Q: What does r2SCAN meta-GGA give for RbCl in P63/mmc?
A: The shear modulus is 8 GPa and the Young's modulus is 20 GPa.
In the lab, RbCl (cubic, Fm-3m) shows a Young's modulus of 21 GPa (polycrystal, 293 K). In the lab, RbCl (rock salt, Fm-3m) shows a shear modulus of 7.75 GPa (298 K, Hill average of single-crystal elastic constants, ultrasonic pulse).

Q: What does r2SCAN+rVV10 give for VGa3Sb4 in P-43m?
A: The shear modulus is 25 GPa and the Young's modulus is 64 GPa.

Q: What does r2SCAN+rVV10 give for PbPtS3 in Pnma?
A: The shear modulus is 28 GPa and the Young's modulus is 71 GPa.

Q: What does r2SCAN meta-GGA give for Ra2SiSb4 in I-42d?
A: The shear modulus is 17 GPa and the Young's modulus is 44 GPa.

Task: estimate the r2SCAN meta-GGA result for ZrW2N4 in P-31m.
Answer: shear modulus 164 GPa and Young's modulus 407 GPa

Task: estimate the r2SCAN meta-GGA result for InAlN2 in I-42d.
Answer: shear modulus 89 GPa and Young's modulus 228 GPa

Task: estimate the r2SCAN meta-GGA result for Na2MgZnP2 in Pna21.
Answer: shear modulus 32 GPa and Young's modulus 80 GPa

Task: estimate the r2SCAN meta-GGA result for ScInTeSe in R3m.
Answer: shear modulus 24 GPa and Young's modulus 59 GPa

Q: What does r2SCAN+rVV10 give for MgHgO2 in R-3m?
A: The shear modulus is 27 GPa and the Young's modulus is 76 GPa.

Task: estimate the r2SCAN+U result for Nd2WO6 in P212121.
Answer: shear modulus 41 GPa and Young's modulus 110 GPa

Task: estimate the r2SCAN+rVV10 result for CsSbAs in I-4.
Answer: shear modulus 4 GPa and Young's modulus 11 GPa

Q: What does r2SCAN+rVV10 give for CuAgAsP3 in P21?
A: The shear modulus is 37 GPa and the Young's modulus is 97 GPa.

Task: estimate the r2SCAN+rVV10 result for 2H-CuScO2.
Answer: shear modulus 48 GPa and Young's modulus 131 GPa

Q: What does r2SCAN+rVV10 give for AuGaSe2 in Ibam?
A: The shear modulus is 17 GPa and the Young's modulus is 44 GPa.

Q: What does r2SCAN meta-GGA give for Fe2Pd in P4/nmm?
A: The shear modulus is 59 GPa and the Young's modulus is 158 GPa.

Task: estimate the r2SCAN meta-GGA result for Mg14Ti7O12N9 in P-3m1.
Answer: shear modulus 155 GPa and Young's modulus 371 GPa